crystal & case & functional & remark & result \\
\hline
amorphous In-Zn-O with In:Zn = 2:1 & In atom (bonded to 6 O; 3.95 Å from the defect) at an O vacancy holding one H (charge -1; as H on metal; the missing O was bonded to 3 In; nearest metals In at 1.7 Å, In at 1.9 Å, In at 2.2 Å, In at 3.3 Å and In at 3.7 Å) & DFT (r2SCAN) & not checked against measurements; a learned potential made the glass; it may ionize in a larger cell; metals trap two of the electrons, and in HSE06 such forms are almost never as stable as charge +1; without the cell's charged background, about 0.2 eV higher per unit of positive charge; with the core hole its sign may differ & In 1s BE shift (initial state only) vs. mean In BE of the defect-free film -0.15 eV; initial-state In 1s core-level binding energy shift relative to the same atom in the defect-free structure 0.02 eV \\
layered hexagonal (held flat) AlN with Mg on 8.33% of the cation sites and Zr on 8.33% of the cation sites & clamped to the wurtzite phase's (0001) plane at -3% biaxial strain, one quasi-random Al40Mg4Zr4N48 cell & DFT (r2SCAN) & not checked against measurements & cell length a 3.083 Å; c 4.756 Å \\
normal spinel magnesium aluminum oxide & platinum in an interstitial position (Pt$_\text{i}$) & G0W0@r2SCAN + r2SCAN relaxation energies & a lower state may be missing; spin-orbit coupling matters here, and is left out; less sure for a partly filled d or f shell; the host's gap may be too narrow; not converged with the cell's size; not checked against measurements & double donor level (2+/+) above E$_v$ 3.57 eV; donor level (+/0) above E$_v$ 4.11 eV \\
aluminum nitride & aluminum-site cobalt (Co$_\text{Al}$), charge 0, spin 2, about Cs symmetry, nucleus: N with 3 Al at 1.88 Å and 1 Co at 1.96 Å, 1.96 Å from the atom with the most spin & DD-PBE0 on HSE06 geometries & - & isotropic hyperfine parameter A$_{iso}$ of ¹⁴N 5.91 MHz; ¹⁴N anisotropic hyperfine constant b (A∥ = a + 2b) 1.57 MHz; ¹⁴N nuclear quadrupole coupling constant 0.77 MHz; site spin magnetisation (Voronoi-cell integration) 0.187 electrons \\